diamond cubic silicon, defect pair of Al at a substitutional site and Al at a substitutional site, charge -1, spin 1/2, about D3d symmetry, nucleus: Si with 4 Si at 2.34 to 2.36 Å, 3.89 Å from the atom with the most spin, mean of 12 alike / DD-PBE0 on HSE06 geometries / atomic spin population (Voronoi partitioning) 0.000 electrons
beta-silicon nitride (space group P6₃/m), N-on-Si antisite defect, charge -2, spin 1/2, about C1 symmetry, nucleus: Si with 4 N at 1.71 to 1.74 Å, 2.52 Å from the atom with the most spin / PBEsol on HSE06 geometries / atomic spin population (Voronoi partitioning) 0.021 electrons
low quartz (silica), Fe at the Si position, charge 0, spin 2, about C2 symmetry, nucleus: Fe with 4 O at 1.74 to 1.76 Å, part of the defect and with the most spin / hybrid DFT (HSE06) / atomic spin population (Voronoi partitioning) 3.460 electrons / atomic s spin population ρs (PAW sphere) 0.014 electrons / Np↑ − Np↓ in the atom's PAW sphere 0.063 electrons / d-orbital spin population in the atom's PAW sphere 3.340 electrons
4H-SiC (space group P63mc), F on C's site next to a vacancy of Si, 4H polytype, charge +1, spin 1, on the hexagonal site of Si and the quasi-cubic site of C, about Cs symmetry, nucleus: Si with 4 C at 1.83 to 1.90 Å, 1.83 Å from the atom with the most spin, mean of 2 alike, the higher in isotropic coupling's size of 2 such / PBEsol on HSE06 geometries / atomic spin population (Voronoi partitioning) 0.015 electrons
monoclinic HfO2 (space group P21/c), Ni on Hf's site, charge 0, spin 1, about C1 symmetry, nucleus: Hf with 7 O at 2.03 to 2.21 Å, 4.11 Å from the atom with the most spin / DD-PBE0 on HSE06 geometries (remark: the ground state is unsure) / atomic spin population (Voronoi partitioning) -0.009 electrons
Si2N2O (space group Cmc21), Al on Si's site, charge +1, spin 1, about C1 symmetry, nucleus: Si with 1 O at 1.60 Å and 3 N at 1.70 to 1.77 Å, 1.77 Å from the atom with the most spin / PBEsol on HSE06 geometries / atomic spin population (Voronoi partitioning) 0.000 electrons